Simulation summary

Crystal; Space group; Case; Method; Remark; Result
Cu3Au-type Pt₃Ni; -; +4.5% shear, axes [110] and [001]; r2SCAN+rVV10; doubtful: the cells may be in different spin or electronic states, so their differences needn't come from the stated change; energy relative to the unstrained cell 2.004 meV/atom
Cd3 Mg2 Te5; I4̄m2; uniaxially strained by +2.4% along [100], zero transverse strain; PET-OMat-S (machine-learned potential); -; "energy relative to the unstrained cell 3.562 meV/atom; uniaxial stress, positive in tension 1.303 GPa"
Al1 B1 P2; P3m1; +2% [112̄0] uniaxial strain; r2SCAN meta-GGA; -; "energy relative to the unstrained cell 3.605 meV/atom; uniaxial stress, positive in tension 3.612 GPa"
LiIrBi2O6; R3; -2.4% biaxial strain in the (11-20) plane; PET-OMat-S (machine-learned potential); -; "energy relative to the unstrained cell 4.890 meV/atom; mean in-plane stress, positive in tension -2.539 GPa"
Hg1 S2 Se2 Zn3; Pm; +1% [100] uniaxial strain; SOGGA; -; "energy relative to the unstrained cell 0.638 meV/atom; uniaxial stress, positive in tension 0.995 GPa"
MgZnO2; P-6m2; +1% biaxial strain in the (10-10) plane; r2SCAN meta-GGA; -; "energy relative to the unstrained cell 1.116 meV/atom; mean in-plane stress, positive in tension 1.630 GPa"
gamma-InSe; R3m; under biaxial strain of -3% in the (0001) plane; BEEF-vdW; -; "energy relative to the unstrained cell 13.14 meV/atom; mean in-plane stress, positive in tension -2.222 GPa"
Cd1 Hg1 Se1 Te1; R3m; under biaxial strain of +3% in the (0001) plane; DFT-LDA; -; "energy relative to the unstrained cell 13.68 meV/atom; mean in-plane stress, positive in tension 2.328 GPa"
Hg1 S2 Sn1; P3m1; +1.5% [112̄0] uniaxial strain; HSE06 hybrid DFT; -; "energy relative to the unstrained cell 1.224 meV/atom; uniaxial stress, positive in tension 1.010 GPa"
Nb1 O7 Sr2 Ta1; Cm; under biaxial strain of -4.5% in the (001) plane; GGA-PBEsol; -; "energy relative to the unstrained cell 23.06 meV/atom; mean in-plane stress, positive in tension -4.774 GPa"
Al3 N4 Sc1; R3m; under biaxial strain of +0.75% in the (0001) plane; vdW-DF; -; "energy relative to the unstrained cell 1.567 meV/atom; mean in-plane stress, positive in tension 2.776 GPa"
C3 Ge2 Si5; I4̄m2; under biaxial strain of +1.6% in the (001) plane; r2SCAN-L; doubtful; energy relative to the unstrained cell 3.750 meV/atom
SnGe12Si3; P3m1; +3% biaxial strain in the (0001) plane, other dimensions held; r2SCAN meta-GGA; -; "energy relative to the unstrained cell 22.36 meV/atom; mean in-plane stress, positive in tension 4.873 GPa"
BaZnO2; P3121; -2.4% uniaxial strain along [0001]; GGA-PBEsol; -; "energy relative to the unstrained cell 2.596 meV/atom; uniaxial stress, positive in tension -2.110 GPa"
chalcopyrite ZnGeP₂; -; -1.5% biaxial strain in (001), no Poisson relaxation; SCAN; -; "energy relative to the unstrained cell 5.913 meV/atom; mean in-plane stress, positive in tension -3.147 GPa"
Li2 S1 Te3 Tl2; C2; under biaxial strain of -0.5% in the (001) plane; r2SCAN meta-GGA; -; "energy relative to the unstrained cell 0.204 meV/atom; mean in-plane stress, positive in tension -0.213 GPa"